Calculated properties

1. hydroxylated rutile SnO2(110), 4.7 OH_t and 4.7 OH_b per nm², Cl atom (in Cl3Ti; bonded to Ti; one of 2 alike) of the adsorbed product of the step O-H* + TiCl4 → O-TiCl3* + HCl, coverage 0.78 × 10¹⁴ cm⁻²: r²SCAN+rVV10 (remark: the product may have lower forms) interatomic distance between bonded Cl and Ti atoms 2.24 Å, height z (z = 0 at the top heavy atom of the adsorbate-free surface) 3.0 Å
2. AlCl3 on the Al-terminated (110) surface of Al3Ta precovered with 8.6 F/nm², A = 1.4 nm²: r²SCAN+rVV10//rev-vdW-DF2 (remark: the same calculation in rev-vdW-DF2 missed its lab check on clean surfaces; the surface itself rearranges) adsorption energy E_ads (negative = bound) -1.43 eV
3. gaseous TiO(OH)2, name: dihydroxooxotitanium: binary-encounter-Bethe (BEB) theory on G0W0 levels//ωB97X-D3(BJ) (remark: not checked against measurements) σ_max (total electron-impact ionization) 9.36 Å², energy of the electron-impact ionisation cross-section maximum 92 eV
4. α-quartz germania, N substitutional on O paired with a N substitutional on O (N_O–N_O), charge -1, spin 1/2, about C1 symmetry, nucleus: Ge with 1 N at 1.75 Å and 3 O at 1.77 to 1.79 Å, 4.39 Å from the atom with the most spin: r²SCAN on HSE06 geometries (remark: this charge is never the stable one; the isotropic part lacks core polarization) a_iso(⁷³Ge) -13.0 MHz, anisotropic ⁷³Ge hyperfine coupling constant b (A∥ = a + 2b) -0.91 MHz
5. pristine Al(111), band of the Al-N stretch of N bonded to Al and two C (mixed with the symmetric N-C stretch of CH3 bonded to N; one mode per cell) at the reacting site after the step Hf(NMe2)4 → Hf(NMe2)3* + NMe2*, simulation cell of 1.1 nm²: r²SCAN+rVV10 (remark: such values missed their lab check in r2SCAN+rVV10; the product may have lower forms) band position (harmonic approximation) 579 cm^-1, vibrational wavenumber in the harmonic approximation with hydrogen exchanged for deuterium 532 cm^-1
6. single Nb-for-Si substitution in the terminating Si plane of Mo3Si(110): r²SCAN+rVV10 on rescaled rev-vdW-DF2 geometries (remark: the same calculation in rev-vdW-DF2 missed its lab check on pure metals) substitution energy of Nb for Si relative to bulk Nb and bulk Si 2.34 eV, segregation energy ΔE_seg referenced to a like site 3.2 Å beneath the surface (negative values favour this site) 0.25 eV
7. SiH(OH)2-GeH3 + HF + H3O⁺ in water, first intermediate of Si-Ge bond cleavage (cluster model of SiGe), 3 further explicit waters, etchant at 1 mol/L, its parts already together, associative path; at this point: adduct: B3LYP-D4/C-PCM Si(central)–Ge(leaving) bond length 2.491 Å, silicon–fluorine distance in the new bond 1.738 Å, angle between the newly bound group and the leaving group at the reaction center 179 °
8. magnesia, Au substitutional on Mg (Au_Mg), charge 0, spin 1/2, about D4h symmetry, nucleus: O with 5 Mg at 2.04 to 2.15 Å and 1 Au at 2.19 Å, 2.19 Å from the atom with the most spin, mean of 4 alike: HSE06 hybrid DFT principal component of A(¹⁷O) with the smallest absolute value -37.5 MHz, ¹⁷O A-tensor eigenvalue of intermediate magnitude -37.6 MHz, ¹⁷O A-tensor eigenvalue of largest magnitude -97.6 MHz, core-polarisation term of the isotropic ¹⁷O HFCC 16.1 MHz